Calculated properties

formula, space group, case, theory, remark, (0001) out-of-plane strain [%]
MnFeTe2, P-3m1, -1% biaxial strain in the (0001) plane, DFT (PBEsol), -, 0.827
3R-molybdenum diselenide, -, -2% biaxial strain in the (0001) plane, PBE+D3(BJ), -, 1.251
trigonal Ga₂BAl₃N₆, "P31m, trigonal", +1% biaxial strain in the (0001) plane, DFT (PBEsol), -, -0.500
rhombohedral ordered Cd₀.₅Zn₀.₅O, "R3m, rhombohedral", +0.5% biaxial strain in the (0001) plane, DFT (PBEsol), -, -0.449
rhombohedral barium titanium oxide, "R3m, rhombohedral", +1.5% biaxial strain in the (0001) plane, DFT (PBEsol), -, -0.446
hexagonal GaPb₃, "P6₃/mmc, hexagonal", +3% biaxial strain in the (0001) plane, DFT (PBE), -, -2.654
Ag3AsS3, R3c, -3.6% biaxial strain in the (0001) plane, r2SCAN meta-GGA, -, 6.744
InGaPAs, P3m1, -1.2% biaxial strain in the (0001) plane, DFT (PBEsol), -, 0.570
hexagonal Mn₆IrPt, "P6̄m2, hexagonal", +1% biaxial strain in the (0001) plane, DFT (PBE), -, -0.561
RuCo3Si4, R3, +2% biaxial strain in the (0001) plane, DFT (PBE), -, -1.537
hexagonal CoZn, "P6̄m2, hexagonal", +1.5% biaxial strain in the (0001) plane, DFT (PBEsol), -, -0.969
HfSSe, P3m1, +1.5% biaxial strain in the (0001) plane, PBE+D3(BJ), -, -0.626
rhombohedral PdAu, "R3̄m, rhombohedral", +0.5% biaxial strain in the (0001) plane, DFT (PBEsol), -, -0.501
kagome LuMn₆Sn₆, -, -1% biaxial strain in the (0001) plane, DFT (PBE), -, 0.408
trigonal PdCr₂RuP₄, "P3̄m1, trigonal", -2.4% biaxial strain in the (0001) plane, DFT (PBE), -, 3.804
hexagonal LiAg₃, "P6₃/mmc, hexagonal", +3% biaxial strain in the (0001) plane, DFT (PBEsol), -, -2.775
NbWAl10, P312, +1% biaxial strain in the (0001) plane, r2SCAN meta-GGA, -, -0.459
trigonal HgTe (mercuric telluride), "P3₂21, trigonal", +2% biaxial strain in the (0001) plane, DFT (PBE), -, -0.740
WMoS4, P-6m2, -2% biaxial strain in the (0001) plane, PBE+D3(BJ), -, 0.678
AlBN2, P3m1, -2% biaxial strain in the (0001) plane, DFT (PBEsol), -, 0.704
rhombohedral ordered Cd₀.₅Hg₀.₅Se, "R3m, rhombohedral", -1% biaxial strain in the (0001) plane, r2SCAN meta-GGA, -, 0.921
rhombohedral Sr₃VMnO₈, "R3m, rhombohedral", +2% biaxial strain in the (0001) plane, DFT (PBEsol), -, -1.281
trigonal ordered WS₁.₅Se₀.₅, "P3m1, trigonal", -1% biaxial strain in the (0001) plane, PBE+D3(BJ), -, 0.346
wurtzite aluminum nitride, "P6₃mc, hexagonal", -0.75% biaxial strain in the (0001) plane, DFT (PBE), -, 0.405
rhombohedral NiAgAl₂, "R3m, rhombohedral", +1.5% biaxial strain in the (0001) plane, DFT (PBE), -, -1.041
rhombohedral Cd₄SSeTe₂, "R3m, rhombohedral", +4.5% biaxial strain in the (0001) plane, DFT (PBE), -, -3.355
rhombohedral ordered Si₀.₅Ge₀.₃Sn₀.₂, "R3m, rhombohedral", +0.75% biaxial strain in the (0001) plane, DFT (PBE), -, -0.319
rhombohedral Mg₃ZnSi₂O₈, "R3̄m, rhombohedral", +0.8% biaxial strain in the (0001) plane, DFT (PBE), -, -0.468
rhombohedral HgIn, "R3̄m, rhombohedral", +2.4% biaxial strain in the (0001) plane, r2SCAN meta-GGA, "doubtful: the k-mesh, or the interpolation on it, may be too coarse", -2.845
alpha-lithium iodate, -, +2% biaxial strain in the (0001) plane, DFT (PBE), -, -0.015
Hf3ZrS3Se5, P3m1, +2.4% biaxial strain in the (0001) plane, PBE+D3(BJ), -, -1.031
rhombohedral ordered Ge₀.₅Si₂.₅N₄, "R3̄m, rhombohedral", -0.75% biaxial strain in the (0001) plane, DFT (PBEsol), -, 0.197